- (2×1)-reconstructed Si(100) surface with each dimer atom capped by a single H, gain peak (mostly the O-C stretch of CH3 bonded to O) in the infrared difference spectrum (after less before, reacting groups only, field normal to the surface, 20 cm-1 line width) of the step Si-H* + Si(nPr)(OMe)3 → Si-Si(nPr)(OMe)2* + MeOH, 1.2 nm² per periodic cell: r2SCAN+rVV10 (remark: not checked against measurements; this method's intensities are noisy on Si and Ge, and weak ones by twofold or more; the product may have lower forms) ΔI_IR gained per cell (equal-height single line) 40 km/mol
- a-SiO2 with 4.1 surface OH sites per nm², gain peak (mostly the antisymmetric C-H stretch of CH3 bonded to C) in the infrared difference spectrum (after less before, reacting groups only, field normal to the surface, 20 cm-1 line width) of the step O-H* + Hf(NEtMe)4 → O-Hf(NEtMe)3* + HNEtMe, 1.5 nm² per periodic cell: r2SCAN+rVV10 (remark: not checked against measurements; one small patch, and a learned potential made the glass; the product may have lower forms) ΔI_IR gained per cell (equal-height single line) 27 km/mol